Computed values

| Compound | Functional | Lattice constant a [Å] |
|---|---|---|
| Heusler Ni2ZnGe | DFT-PBEsol | 5.7246 |